Computed values

polar orthorhombic HfO2 (space group 29) with cation-site Ba at 3.12% and compensating O vacancies on 1.56% of the O sublattice, (001) film with εxx = εyy = -3% in the film plane, one Hf31BaO63 SQS supercell, homogeneous reversal, former spacer layers carrying the polarization afterwards and former polar layers acting as spacers | HSE06 on r2SCAN+rVV10 geometries | calculated energy gap (at the transition state) 5.70 eV
gas-phase reaction SeH(OEt) → Se + EtOH | CCSD(T)//PBE0-D3(BJ) (remark: not checked against measurements; the products need a change of spin) | enthalpy of activation, ΔH‡, at T = 298 K for one step 162.4 kJ/mol
glassy Ga2O3, H atom (neighbours Ga at 1.55 Å (which has 3 O); nearest O at 2.28 and 2.62 Å) at interstitial H (charge -1; as H on metal; nearest metals Ga at 1.6 Å, Ga at 2.4 Å, Ga at 2.6 Å, Ga at 2.9 Å and Ga at 2.9 Å) | r²SCAN (remark: such values missed their lab check, which had only other elements; a learned potential made the glass; the structure isn't a minimum in HSE06; usually not the lowest form at this charge) | ²H NMR quadrupolar coupling parameter C_Q 0.078 MHz | electric-field-gradient (EFG) asymmetry η 0.09
methylated amorphous SiO2 (a model of SiOCH), with 2.8 Si-CH3 and 1.4 OH per nm², carrying the product of O-H* + Mo(NtBu)2(NMe2)2 → O-Mo(NtBu)2(NMe2)* + HNMe2, reaction Mo(NtBu)2(NMe2)* + H2 → MoH(NtBu)2* + HNMe2, 1.45 nm² periodic slab model | rev-vdW-DF2//r2SCAN+rVV10 (remark: not checked against measurements; one patch of a glass that a learned potential made; the reference surface relaxed to a lower form; the slab may have a lower form) | activation barrier from the adsorbed state 1.35 eV | energy of the transition state with respect to the separated reactants 1.29 eV | reaction energy to the adsorbed products, relative to the separated reactants -0.24 eV | overall reaction energy, separated reactants to separated products 0.79 eV | gaseous product desorption energy 1.03 eV
cubic calcium fluoride, phosphorus diffusing interstitially, path: the lowest for long-range travel within one plane, charge -1 | HSE06 (remark: a rival form or path lies close; not checked against measurements) | migration volume (positive if pressure raises the barrier) -2.1 Å^3 | dE_m/dε for in-plane biaxial strain, (001) plane (ε > 0 in tension, min. over orientations) -80 meV/% | strain derivative of the migration barrier for biaxial strain in the (001) plane (tensile positive), maximum over orientations 65 meV/% | lowest (signed) strain coefficient of the migration energy among orientations, under uniaxial tension along [110] -136 meV/% | highest change in migration barrier per unit tensile strain over all orientations, uniaxial stress along [110] 94 meV/%
hafnium nitride [Fm-3m], zinc diffusion via vacancies, Hf-site substitutional–vacancy pair, vacancy also on the Hf site | PBEsol on r2SCAN geometries (remark: not checked against measurements; activation energies built on it missed their lab check) | activation energy for migration in three dimensions 3.92 eV | E_saddle,max (solute hops) − E_min (solute–vacancy pair) 0.59 eV
short-circuited metal-ferroelectric-metal capacitor of P4mm BaTiO3(001) with VO2-terminated SrVO3(001) as the metal, 17 cation planes thick, ending in BaO, cubic perovskite SrVO3 strained to fit the film, abrupt single-domain model, at the interface that the polarization points toward | r2SCAN+rVV10 (remark: not checked against measurements) | Ba(film)–V(electrode) contacts per unit interface area 25.4 per nm² | shortest Ba(film)–V(electrode) distance 3.43 Å | average Ba(film)–V(electrode) bond length 3.43 Å | Ba(film)–Sr(electrode) contacts per unit interface area 6.4 per nm² | shortest Ba(film)–Sr(electrode) distance 3.83 Å | average Ba(film)–Sr(electrode) bond length 3.83 Å
O vacancy in the vicinity of the a-In2O3/a-HfO2 interface, 2.0 Å into the amorphous HfO2 from interface 1, total charge 0, reaction: the O vacancy + H2 → 2 H on its cations | r2SCAN + harmonic transition-state theory (remark: one path at one site in one model; the H2 is bound to the site; a lower spin state wasn't relaxed; only H's modes are counted; no tunnelling; not checked against measurements) | H/D KIE for the reverse step at 125 °C 1.7 | H/D KIE for the reverse step at 400 °C 1.5
wurtzite Al0.75Sc0.25N with 2.08% Mg on the cation sublattice and 2.08% O on the anion sublattice, zero pressure, one Al35Sc12MgN47O SQS | HSE06 | longitudinal acoustic velocity along c (open circuit) 9.31 km/s
β-Si3N4(0001) with 6.0 NH2 and 6.0 NH per nm², then modified (added HCl: 0.7 per nm²), recoil ejection of Cl from the surface, kick along the outward normal to the Cl atom, which has no covalent bonds to the surface and is outermost, 1.50 nm² cell at 0 K, one trajectory after a recoil of 5.736 eV | r2SCAN molecular dynamics | atomic-sphere magnetic moment of the Cl at t = 10.3 fs 0.00 μ_B | atomic-sphere magnetic moment of the Cl at t = 19.3 fs 0.00 μ_B | atomic-sphere magnetic moment of the Cl at t = 28.3 fs 0.00 μ_B | atomic-sphere magnetic moment of the Cl at t = 38.8 fs 0.00 μ_B | atomic-sphere magnetic moment of the Cl at t = 49.3 fs 0.00 μ_B
gaseous GaMe(SMe), name: (methanethiolato)(methyl)gallium | r2SCAN-D4//ωB97X-D3(BJ) (remark: not checked against measurements) | vertical ionization energy 7.43 eV | first adiabatic ionization energy 6.48 eV | electron affinity at the fixed neutral geometry 1.02 eV | adiabatic electron affinity Eea 1.50 eV | vertical detachment energy of the anion 1.82 eV
the gas-phase reaction Zr(NHtBu)(NMe2)3 → Zr(NH2)(NMe2)3 + Me2C=CH2 | transition-state theory on ωB97M(2)//PBE0-D3(BJ) (remark: not checked against measurements) | log10 of the high-pressure-limit unimolecular rate constant k∞ in s⁻¹ at 200 °C -18.4 | log10 of the high-pressure-limit unimolecular rate constant k∞ in s⁻¹ at 300 °C -12.9 | log10 of the high-pressure-limit unimolecular rate constant k∞ in s⁻¹ at 400 °C -9.0
clean AlAs(110) surface, reaction Be (adatom) + Al (top layer) → Be (top layer) + Al (adatom) (an adatom's exchange into the top layer), 1.36 nm² simulation cell | RPBE//r2SCAN+rVV10 (remark: not checked against measurements) | barrier height 0.42 eV | barrier for the reverse reaction 0.70 eV
amorphous In-Ga-Zn-O (In:Ga:Zn = 2:3:1), In atom (bonded to 5 O; 3.86 Å from the defect) at an O vacancy holding one H (charge +1; as H on metal; the missing O was bonded to 1 In and 2 Ga; nearest metals Ga at 2.0 Å, In at 2.0 Å, Ga at 2.4 Å, Ga at 3.5 Å and Zn at 3.5 Å) | HSE06 on r2SCAN geometries (remark: such values missed their lab check, which had only other elements; a learned potential made the glass) | C_Q(¹¹⁵In) 216 MHz
pristine a-InGaZnO4 after adsorption of 3.4 H/nm², in-plane supercell area: 1.16 nm2 | r2SCAN+rVV10 (remark: a rebuilt layer, which a real surface needn't reach; one patch of a glass that a learned potential made) | mean atoms-in-molecules (AIM) charge by Bader partitioning for added H with O coordination number 1 0.61 e | average H–O bond length of added H bonded to 1 O 0.995 Å
aluminum nitride [P6_3mc], brittle cleavage along a (10-10) sheet of B solutes occupying Al lattice sites, wurtzite phase, B areal density 1.62 nm⁻² (1 per 4 in-plane primitive cells), neutral supercell, cleavage plane between atomic layers separated by 1.79 Å, mixed Al/N termination on each side, B on the relaxed cleavage surface | r²SCAN (remark: may depend on the slab's thickness; may be a surface state) | ionisation potential of the surface with B (vacuum level minus highest occupied level) 5.99 eV
B at the coincidence interface of Mo(110) with N-terminated TiN(111), one solute atom per 0.98 nm², matched at 14:13 surface cells, rotated by 0.8°, TiN strained by 0.2% and -2.7% | PBEsol (remark: the same calculation in r2SCAN missed its lab check; an idealized interface, with no sites tried inside the TiN; the fracture surfaces are metastable) | solute-induced change in the work of separation per solute atom in the Rice-Wang model, solute on the TiN side after fracture (negative = embrittling) -3.05 eV
bare (010) surface of NiSi (space group Pnma, b < a and b < c), Co atom (bonded to 3 C and N, and to Si and Ni of the surface) of intact adsorbed Co(CO)3(NO), coverage 0.89 × 10¹⁴ cm⁻² | r2SCAN+rVV10 (remark: the thin slab distorts; the surface is metastable, as it has a lower form; partly dissociated, with a bond stretched by over 18%; a bond of the surface opens) | min. Co-C bond distance 1.75 Å | longest Co–C bond length 1.83 Å | r(Co-N) 2.02 Å | bond length between adsorbate Co and surface Si 2.44 Å | bond length between adsorbate Co and surface Ni 2.63 Å | vertical distance above the highest heavy atom of the adsorbate-free surface 1.9 Å
non-crystalline HfO2 with 6.7 surface OH groups per square nanometer, HfCl4 adsorbed on a full inhibitor layer of HCOOH (bound by HCOOH + OH* → CHO2* + H2O; 6.7 per nm²), less one molecule per cell,, 1.19 nm² surface unit cell, gas-phase pressure of 10 Pa | transition-state theory on optB88-vdW//r2SCAN+rVV10 (remark: not checked against measurements; one patch of a glass that a learned potential made; with estimated vibrations) | log10 θeq of the intact molecule at 250 °C, neglecting reactions -2.0
H/GaN(0001), with the reaction site excluded from the H coverage, reaction NH2* + H* → NH3(g) (recombinative desorption) at two neighbouring top atoms (Ga-NH2 and Ga-H), three-quarters of the surface atoms H-terminated, A = 1.05 nm² per cell | r2SCAN+rVV10 (remark: the surface rearranged as it relaxed) | zero-point energy difference between transition state and initial state -0.09 eV | zero-point vibrational energy (ZPVE) correction to the reaction energy for forming the separated products -0.04 eV
NaTl-type ZnLi [Fd-3m], monocrystalline with (001) top facet, current flow along [110], zero surface specularity | r2SCAN + a Boltzmann size-effect model (remark: not checked against measurements; its bulk resistivity comes from a calculation that missed its lab check) | resistivity of a 5 nm wide square wire at 295 K 24.6 μΩ-cm | resistivity of a 10 nm wide square wire at 295 K 15.7 μΩ-cm | resistivity of a 20 nm wide square wire at 295 K 11.2 μΩ-cm
decomposition of adsorbed CH3C(O)CCHC(CCH)CH(C)CH2 to adsorbed CH2CH(C)C(CCH)CHC and adsorbed CH3CO on the Ru(10-15) surface | r2SCAN+rVV10//rev-vdW-DF2 (remark: the same calculation in rev-vdW-DF2 missed its lab check) | energy barrier for the surface reaction from the adsorbed initial state 0.66 eV
otherwise H-covered Si(110), band of the Si-H stretch of SiH bonded to Ge and two Si (one mode per cell) at the reacting site before the step Si2H6(g) → Si2H5* + H* (at two bonded surface atoms (bare Ge and bare Ge)), 1.3 nm² cell | PBEsol | mean bond distance of the stretching bonds 1.513 Å
amorphous In-Ga-Zn-O (In:Ga:Zn = 5:1:3), In atom (neighbours O at 2.09, 2.10, 2.18, 2.27, 2.33 and 2.40 Å; nearest metal Zn at 3.08 Å), melt-quench model no. 4, without defects | r²SCAN (remark: not checked against measurements; a learned potential made the glass) | In 1s XPS binding energy shift (initial-state approximation) referenced to the mean of all In sites in the defect-free film -0.23 eV
amorphous Ga-Zn oxide (Ga:Zn = 1:2), O atom (bonded to 1 Ga and 2 Zn; 3.11 Å from the defect) at an O vacancy holding one H (charge -1; as H on metal; the missing O was bonded to 2 Ga and 2 Zn; nearest metals Ga at 1.8 Å, Zn at 2.6 Å, Zn at 2.8 Å, Zn at 3.3 Å and Zn at 3.4 Å) | HSE06 on r2SCAN geometries (remark: such values missed their lab check; a learned potential made the glass; metals trap two of the electrons, and in HSE06 such forms are almost never as stable as charge +1; includes a lasting rearrangement of the glass) | ¹⁷O quadrupole coupling constant (C_Q) 4.93 MHz
product complex of the gas-phase silylation Cu(Me-amd) + SiH4 → Cu(SiH3) + HMe-amd, singlet; HMe-amd: N,N'-dimethylacetamidine, Me-amd: N,N'-dimethylacetamidinate | PBE0-D3(BJ)//ωB97X-D3(BJ) (remark: not checked against measurements) | H − H(separated reactants) at 298 K -165.5 kJ/mol
C40 niobium disilicide [P6_222], DFT-r2SCAN optimised crystal structure | LAK | ballistic-limit conductance per cross-sectional area, current crossing the (0001) plane 0.343 ×10¹⁵ S/m² | ballistic-limit conductance per cross-sectional area, current crossing the (10-10) plane 0.354 ×10¹⁵ S/m² | ballistic-limit conductance per cross-sectional area, current crossing the (11-20) plane 0.368 ×10¹⁵ S/m² | ballistic-limit conductance per cross-sectional area, current crossing the (10-11) plane 0.379 ×10¹⁵ S/m²
bare Cu(111), HfI4 adsorbed on a full inhibitor layer of 3-hexyne (bound by hexyne → C6H9* + ½ H2; 2.7 per nm²), less one molecule per cell,, 1.48 nm² cell, gas at 10 Pa | transition-state theory on optB88-vdW//r2SCAN+rVV10 (remark: not checked against measurements; the inhibitors move aside, over an unknown barrier; with estimated vibrations) | log10 θeq of the intact molecule at 250 °C, neglecting reactions 0.0
Heusler LiAg2In [Fm-3m] | RPBE (remark: not checked against measurements) | electron-phonon coupling constant λ 0.474 | transport lambda from the Eliashberg transport spectral function, 2∫α²_trF(ω)/ω dω 0.463 | logarithmically averaged phonon energy ħω_log 6.61 meV
amorphous In-Ga-Zn-O (In:Ga:Zn = 1:1:2), Ga atom (bonded to 4 O at 1.80 to 1.86 Å), melt-quench model no. 3, without defects | r2SCAN with semicore states (remark: such values missed their lab check; a learned potential made the glass) | gallium-71 quadrupolar coupling C_Q 12.8 MHz
step H2* + Cl* → HCl* + H* on Rh(111) with a preadsorbed Cl coverage of 4.0 nm⁻², periodic surface cell of 1.01 square nanometres | harmonic transition-state theory on optB88-vdW//rev-vdW-DF2 (remark: the same calculation in rev-vdW-DF2 missed its lab check on clean surfaces' barriers; a stray imaginary mode, so a lower structure may lie near; DFT didn't follow the whole path) | log10(kf/s⁻¹) at 200 °C, per site at unit coverages 6.6 | log10(kf/s⁻¹) at 300 °C, per site at unit coverages 7.9 | log10(kf/s⁻¹) at 400 °C, per site at unit coverages 8.8
gaseous BH(NMe2)2, name: bis(dimethylamino)borane | binary-encounter-Bethe (BEB) theory on Hartree-Fock orbitals with an ωB97M-V threshold (remark: not checked against measurements) | kiz (Maxwellian, Te = 2 eV) 5.5e-16 m³/s | kiz (Maxwellian, Te = 3 eV) 3.6e-15 m³/s | kiz (Maxwellian, Te = 5 eV) 2.2e-14 m³/s | kiz (Maxwellian, Te = 10 eV) 1.1e-13 m³/s